Computed values

DFT (PBEsol) run on Co5Fe, (010) thin film, ~10 Å thick finished: unit-cell parameter a = 3.470 angstrom, length of lattice vector b = 3.471 angstrom, mean NN distance = 2.431 angstrom, thickness excluding van der Waals radii = 8.670 angstrom
HSE06 hybrid DFT run on TaSr5Sb3O15 in P3m1 (remark: doubtful: the cell and its end members may not have kept one structure) finished: mixing energy relative to Sr5Ta4O15 and Sr5Sb4O15 in the P-3m1 structure = -4.858 meV atom⁻¹
r²SCAN+SOC run on ZnAg2La3 in P4/mmm, (101) facet, film 10.6 angstroms in thickness (remark: doubtful) finished: N(E) within ~0.2 eV of E_F = 1.041 states/eV per atom
DFT (PBEsol) run on Co2La3Si2N3 in I4/mmm finished: second-order elastic constant C33 = 306.9 GPa, second-order elastic constant C44 = 74.59 GPa, Poisson's ratio (Hill) = 0.286, polycrystalline P-wave velocity = 6.152 km/s, polycrystalline shear wave velocity = 3.366 km/s, Θ_D (elastic) = 448.8 K